{"formula": "Bi3 Sc6 Se2 Te1", "sg": "C2/m", "xc": "r²SCAN", "volume per atom [Å³ per atom]": 24.5}
{"formula": "Al3 In3 P1 Sb5", "sg": "P3m1", "xc": "GGA-PBEsol", "Hill-averaged shear modulus GH [GPa]": 24.16, "Young's modulus (Voigt–Reuss–Hill average) [GPa]": 62.55, "c11 [GPa]": 85.14, "c12 [GPa]": 38.31, "c13 [GPa]": 26.76, "c33 [GPa]": 103.1}
{"formula": "Ga2 N3 Sc1", "sg": "Imm2", "xc": "PET-OMAD-S (machine-learned potential)", "volume per atom [Å³ per atom]": 12.3}
{"formula": "Ag1 Cs4 Cu3", "sg": "Pmm2", "case": "under biaxial strain of -1% in the (001) plane", "xc": "PET-OMat-S (machine-learned potential)", "lowest zone-center optical phonon frequency (negative if imaginary) [cm⁻¹]": 18.07}
{"formula": "Cd3 Hg1 Mg2 S3 Te3", "sg": "P31m", "xc": "r2SCAN+SOC", "formation enthalpy [eV per atom]": -0.77}
{"formula": "Al1 Co2 La1", "sg": "R-3m", "xc": "r²SCAN", "remark": "without LO-TO splitting", "maximum zone-center phonon frequency (no LO-TO splitting) [cm⁻¹]": 388}
{"formula": "Cl1 H3 O1", "sg": "R3m", "xc": "HSE06+BSE", "exciton binding energy (lowest direct state) [eV]": 0.937, "lowest bright exciton energy [eV]": 5.917, "real part of the complex refractive index at 589 nm with excitonic effects": 1.708}
{"formula": "K1 Li1 S1 Te4", "sg": "I-4", "xc": "r²SCAN", "crystal density [g/cm^3]": 3.802, "average nearest-neighbor distance [Å]": 2.685, "a-axis lattice constant [Å]": 8.167, "c-axis length [Å]": 7.707, "average distance from the Te site to its first coordination shell [Å]": 2.532}
{"formula": "In6 Ni1", "sg": "P4/mmm", "xc": "r²SCAN", "volume per atom [Å³ per atom]": 23.4}
{"formula": "O9 Pb3 Sn1 Zr2", "sg": "P3m1", "xc": "GGA-PBEsol", "elastic Debye temperature θD [K]": 351.0}
{"formula": "Zr2N2Se", "sg": "P-3m1", "xc": "r²SCAN", "remark": "without LO-TO splitting", "maximum zone-center phonon frequency (no LO-TO splitting) [cm⁻¹]": 573}
{"formula": "Ga1 O1 P1 Se2 Te1", "sg": "P1", "xc": "HSE", "effective mass of electrons [mₑ]": 0.83}
{"formula": "Ca1 Mg6 Sc1", "sg": "P-6m2", "xc": "PET-OMat-S (machine-learned potential)", "remark": "without LO-TO splitting", "maximum zone-center phonon frequency (no LO-TO splitting) [cm⁻¹]": 247}
{"formula": "ordered BaZn1.5Cd0.5O3", "sg": "C2", "xc": "HSE", "theoretical direct band gap [eV]": 2.673}
{"formula": "Ta4 Ti1", "sg": "R-3m", "case": "under biaxial strain of -3.6% in the (0001) plane", "xc": "r²SCAN", "strain perpendicular to the (0001) plane [%]": 3.881}
{"formula": "ScIrGa5", "sg": "P4/mmm", "xc": "LDA", "theoretical bandgap energy [eV]": 0.00}